Computed values

At the r²SCAN with semicore states level, an O atom (bonded to 1 Ga and 3 Zn at 1.90 to 2.09 Å) in amorphous In-Ga-Zn-O (In:Ga:Zn = 1:3:6) (melt-quench model no. 4, without defects) (remark: such values missed their lab check; a learned potential made the glass) shows a ¹⁷O quadrupolar coupling constant C_Q of -1.98 MHz. At the r²SCAN with HSE06 band edges level, the Si_{O} defect in cubic SrTiO3 (space group Pm-3m) (each chemical potential set to the energy per atom of the pure element) (remark: the perfect host is probably unstable at 0 K; an unsure finite-size correction; not checked against measurements) shows a defect formation enthalpy with the Fermi energy at midgap of 0.87 eV and a most stable charge state with the Fermi level at midgap of 6 e.